Formula & Symmetry & Method & Remark & Heat of formation [eV per atom] \\
\hline
MoZrS$_2$Te$_2$ & Cm & HSE06+D3(BJ) & doubtful: it includes the strain energy of another functional's geometry & -0.86 \\
InAgBa$_4$ & P4/mmm & PET-OMat-S (machine-learned potential) & - & -0.25 \\
Ag$_7$Au$_4$Sb & C2/m & LDA & doubtful: it includes the strain energy of another functional's geometry & 0.01 \\
Y5CS5 & C2/m & PET-OMat-S (machine-learned potential) & - & -1.84 \\
Sc$_5$SiSe$_2$S$_2$ & C2/m & PBEsol & - & -1.66 \\
Pd$_4$NiCu$_5$Rh$_2$ & I4mm & PET-OMat-S (machine-learned potential) & - & -0.02 \\
Ni$_5$Pd$_2$Pt$_2$ & C2/m & PET-OMat-S (machine-learned potential) & - & -0.03 \\
Tl$_2$O$_2$ClBr & Pmm2 & r2SCAN+D3(BJ) & - & -0.84 \\
Ba2Ca7Se3Te6 & Cm & MS1 & doubtful: it includes the strain energy of another functional's geometry & -1.87 \\
Al$_2$Ag$_2$Y & P4/nmm & r2SCAN & - & -0.36 \\
ScLa$_3$H$_4$I$_8$ & Imm2 & LDA & doubtful: it includes the strain energy of another functional's geometry & -1.59 \\
ZnTi$_3$N & P6$_3$/mmc & OFR2 & doubtful: it includes the strain energy of another functional's geometry & -0.92 \\
In$_4$PtMg & I4/mcm & HSE06 & doubtful: it includes the strain energy of another functional's geometry & -0.38 \\
Al$_8$Fe$_5$ & I$\bar{4}$3m & HSE06 & doubtful: it includes the strain energy of another functional's geometry & -0.07 \\
SnZnMgO$_4$ & Imma & AM05 & doubtful: it includes the strain energy of another functional's geometry & -1.87 \\
Nb$_2$Ta$_2$CN$_3$ & Cm & PBEsol & - & -1.16 \\